{"formula": "gas-phase reaction Hf(MeCp)2(CH3)2 + Si(NH2)4 → Hf(MeCp)(CH3)2(NH2) + Si(NH2)3(cyclo[C(CH3)CHCHCHCH])", "case": "second reactant: a molecular model of an amino group; surface modeled: silicon nitride", "xc": "transition-state theory with Eckart tunneling on r2SCAN-D4//ωB97X-D3(BJ)", "remark": "not checked against measurements; another of the model's groups binds in the highest saddle, which may lie too low", "common logarithm of the high-pressure limiting rate coefficient in cm³ molecule⁻¹ s⁻¹ at 100 °C": -39.9, "common logarithm of the high-pressure limiting rate coefficient in cm³ molecule⁻¹ s⁻¹ at 200 °C": -34.9, "common logarithm of the high-pressure limiting rate coefficient in cm³ molecule⁻¹ s⁻¹ at 300 °C": -31.7, "common logarithm of the high-pressure limiting rate coefficient in cm³ molecule⁻¹ s⁻¹ at 400 °C": -29.4}
{"formula": "gas-phase ligand-exchange reaction SiCl(CH3)3 + GeH4 → SiH(CH3)3 + GeH3Cl", "xc": "transition-state theory with Eckart tunneling on r2SCAN-D4//ωB97X-D3(BJ)", "remark": "not checked against measurements", "common logarithm of the high-pressure limiting rate coefficient in cm³ molecule⁻¹ s⁻¹ at 100 °C": -41.9, "common logarithm of the high-pressure limiting rate coefficient in cm³ molecule⁻¹ s⁻¹ at 200 °C": -35.7, "common logarithm of the high-pressure limiting rate coefficient in cm³ molecule⁻¹ s⁻¹ at 300 °C": -31.7, "common logarithm of the high-pressure limiting rate coefficient in cm³ molecule⁻¹ s⁻¹ at 400 °C": -28.9}